Computed values

At the transition-state theory on ωB97M-V//r2SCAN+rVV10 with a CCSD(T) cluster correction level, the reaction AsH3(g) + H* → AsH2* + H2(g) (exchange with a surface group; the two bonds swap partners) at a surface Si atom that is rebonded to a step on stepped Si(001)-2x1:H surface, SB steps, rebonded edge structure (4.73 nm² cell) (remark: not checked against measurements; a lower path may exist) shows a base-10 logarithm of the rate constant (s⁻¹) at 800 °C, with the adsorbed state as the initial state of 0.4.
At the transition-state theory on HSE06-D3(BJ)//r2SCAN+rVV10 level, the reaction SiCl2* → SiCl* + Cl* (decomposition of an adsorbed fragment; the group's Cl moves to a surface Si atom that is two bonds from its site) bridging the two atoms of one dimer (Si and Si) on otherwise clean Si0.5Ge0.5(001)-(2×1) strained to the Si lattice constant (−2.0%) (2.36 nm² cell) (remark: r2SCAN+rVV10 missed its lab check on barriers; one random arrangement of the alloy) shows a lg(k/s⁻¹) at 400 °C of 7.9, a lg(k/s⁻¹) at 600 °C of 9.0, a lg(k/s⁻¹) at 800 °C of 9.6 and a lg(k/s⁻¹) at 1000 °C of 10.1.
According to transition-state theory on r2SCAN+rVV10, the reaction O-Mo(NtBu)2(NMe2)* → O-MoH(NtBu)2* + MeN=CH2 (β-hydride elimination; following O-H* + Mo(NtBu)2(NMe2)2 → O-Mo(NtBu)2(NMe2)* + HNMe2; the grafted Mo is bonded to one O of the surface) on hydroxylated α-cristobalite SiO2(101) with 4.9 single silanols per nm² (1.63 nm² cell) (remark: not checked against measurements; the products lie above the transition state) has a lg(k/s⁻¹) at 100 °C of -15.8, a lg(k/s⁻¹) at 200 °C of -9.8, a lg(k/s⁻¹) at 300 °C of -5.9 and a lg(k/s⁻¹) at 400 °C of -3.1.